Computed values

crystal & case & theory & remark & result \\
\hline
bare Cu(111) & SiH3(NSi2H6) adsorbed on a full inhibitor layer of aniline (bound by aniline → C6H6N* + ½ H2; 5.4 per nm²), 1.48 nm² cell & r2SCAN+rVV10 & - & shortest silicon–hydrogen distance, from the molecule to an inhibitor 3.11 Å; Δz of the precursor's Si from the undisturbed layer's top heavy atom, positive above it 3.5 Å; Q$_{Bader}$(adsorbate) 0.01 e \\
clean TiN(100) & reaction Y(MeCp)3 → C18H20Y* + H* (by C-H scission, on the surface's metal atoms; Y(MeCp)3 = tris(methylcyclopentadienyl)yttrium), slab cell with a surface area of 1.16 nm² & r2SCAN+rVV10 & this method missed its lab check on barriers & activation barrier from the adsorbed state 1.07 eV; TS energy relative to separated reactants -0.07 eV \\
OH-terminated amorphous HfO$_{2}$ (6.7 OH nm⁻²) & acetone adsorbed, slab cell with a surface area of 1.19 nm² & optB88-vdW//r2SCAN+rVV10 & not checked against measurements; one patch of a glass that a learned potential made & non-dissociative adsorption energy (negative if bound) -1.08 eV \\
amorphous MoO3 with 4.1 OH per nm² (a model of molybdenum's native oxide), carrying the product of O-H* + Mo(NtBu)2(NMe2)2 → O-Mo(NtBu)2(NMe2)* + HNMe2 & reaction Mo(NtBu)2(NMe2)* + H2 → MoH(NtBu)2* + HNMe2, A = 1.46 nm², P = 10 Pa & transition-state theory on rev-vdW-DF2//r2SCAN+rVV10 & not checked against measurements; from a constrained structure, not a true saddle; one patch of a glass that a learned potential made; with estimated vibrations & base-10 logarithm of the per-site net rate in s⁻¹ at 150 °C, assuming no competing reactions -8.3; base-10 logarithm of the per-site net rate in s⁻¹ at 250 °C, assuming no competing reactions -6.0; base-10 logarithm of the per-site net rate in s⁻¹ at 350 °C, assuming no competing reactions -4.4; base-10 logarithm of the per-site net rate in s⁻¹ at 450 °C, assuming no competing reactions -3.2 \\
Co(0001) precovered with one monolayer of H in threefold fcc hollows & reaction Ru(EtCp)2 → C14H17Ru* + H* (by C-H scission; Ru(EtCp)2 = bis(ethylcyclopentadienyl)ruthenium), A = 0.84 nm², P = 10 Pa & transition-state theory on rev-vdW-DF2//r2SCAN+rVV10 & this method missed its lab check on sticking probabilities; another reaction may be faster; assumes that the H is carried off; crowded by its periodic images & base-10 logarithm of the per-site net rate in s⁻¹ at 150 °C, assuming no competing reactions -13.7; base-10 logarithm of the per-site net rate in s⁻¹ at 250 °C, assuming no competing reactions -11.2; base-10 logarithm of the per-site net rate in s⁻¹ at 350 °C, assuming no competing reactions -9.5; base-10 logarithm of the per-site net rate in s⁻¹ at 450 °C, assuming no competing reactions -8.3 \\
(0001) surface of β-Si$_{3}$N$_{4}$ bearing 6.0 chlorine atoms and 6.0 NH groups per square nanometer & reaction Cl* + Hf(NEtMe)4 → NEtMe* + HfCl(NEtMe)3 (Hf(NEtMe)4 = tetrakis(ethylmethylamido)hafnium), slab cell with a surface area of 1.50 nm² & r2SCAN+rVV10 & - & d$_{TS}$(Hf–Cl) of the bond formed in the reaction 2.68 Å; d$_{TS}$(N–Si) of the bond formed in the reaction 2.41 Å; Cl–Si separation at the saddle point for the bond that breaks 2.34 Å; Hf–N separation at the saddle point for the bond that breaks 2.30 Å; lower bound for the imaginary normal-mode frequency of the first-order saddle point 91 1/cm; zero-point energy of the transition state less that of the separated reactants 0.13 eV \\
OH-terminated amorphous SiO$_{2}$ (4.1 OH nm⁻²) & reaction CoCp(CO)2 → Co(C5H5)(CO)* + CO (CoCp(CO)2 = dicarbonyl(cyclopentadienyl)cobalt) at a full inhibitor layer of (dimethylamino)trimethylsilane (bound by SiMe3(NMe2) + H* → SiC3H9* + C2H7N; 2.8 per nm²), less one molecule per cell,, slab cell with a surface area of 1.45 nm² & ωB97M-V//r2SCAN+rVV10 & not checked against measurements; one patch of a glass that a learned potential made; the slab has a lower form & final-state energy with products adsorbed, relative to reactants at infinite separation 0.90 eV; reaction energy between isolated reactants and isolated products 0.90 eV \\
bare W(110) & reaction C6H6N* + H2O → aniline + OH* at a full inhibitor layer of aniline (bound by aniline → C6H6N* + ½ H2; 2.7 per nm²), 1.48 nm² cell & r2SCAN+rVV10 & - & d$_{TS}$(H–N) of the bond formed in the reaction 1.36 Å; O–H separation at the saddle point for the bond that breaks 1.17 Å; shorter of the two scissile nitrogen–tungsten bond distances at the transition state 2.24 Å; longer of the two scissile N–W bond lengths in the TS geometry 3.27 Å; C-W interatomic distance at the TS geometry (min. of 9 bonds broken in the reaction) 2.20 Å; longest carbon–tungsten distance in the transition state among the 9 such bonds broken in the reaction 2.79 Å \\
bare cubic TaN(100), distorted & HfCl4 adsorbed on a full inhibitor layer of ethanol (bound by EtOH → C2H5O* + ½ H2; 7.8 per nm²), 1.54 nm² cell & r2SCAN+rVV10 & its electronic state is in doubt; the ideal slab's distortion is peculiar to this cell & shortest hafnium–hydrogen distance, from the molecule to an inhibitor 3.19 Å; Δz of the precursor's Hf from the undisturbed layer's top heavy atom, positive above it 3.6 Å; Q$_{Bader}$(adsorbate) -0.01 e \\
4H-SiC(0001) with 1 ML of H (one atop each surface Si) & reaction Si-H* + Ru(PhEt)(Et-chd) → Si-Ru(PhEt)(Et-chd·H)* (Ru(PhEt)(Et-chd) = (1-ethyl-1,4-cyclohexadiene)(ethylbenzene)ruthenium), slab cell with a surface area of 0.98 nm² & r2SCAN+rVV10 & this method missed its lab check on barriers; a lower path may exist; its electronic state is in doubt; on the hexagonally stacked one of this polytype's two terraces; the path was followed in a higher electronic state; the saddle may be that of another motion & TS energy relative to separated reactants 2.32 eV \\
amorphous Al2O3 with 7.2 OH per nm² & Mo(CO)6 adsorbed on a full inhibitor layer of octylphosphonic acid (bound by OctPO3H2 → OctPO3H2*; 4.5 per nm²), 1.11 nm² cell, gas at 10 Pa & transition-state theory on rev-vdW-DF2//r2SCAN+rVV10 & not checked against measurements; one patch of a glass that a learned potential made; the reference layer relaxed to a lower form; the slab has a lower form; with estimated vibrations & log₁₀ of the equilibrium fractional surface coverage of the undissociated molecule at 250 °C, reactions excluded -9.2 \\
Ru (0001), bare & reaction [C6H15O3Si]* + Ru(PhEt)(Et-chd) → [C6H15O3Si]Ru(PhEt)* + Et-chd (Ru(PhEt)(Et-chd) = (1-ethyl-1,4-cyclohexadiene)(ethylbenzene)ruthenium) at a full inhibitor layer of trimethoxy(propyl)silane (bound by Si(nPr)(OMe)3 → SiC6H15O3* + ½ H2; 1.9 per nm²), A = 1.57 nm², P = 10 Pa & transition-state theory on r2SCAN+rVV10 & not checked against measurements; from a constrained structure, not a true saddle; the products lie above the transition state; with estimated vibrations & log10 of the reaction probability per surface collision at 250 °C -20.5 \\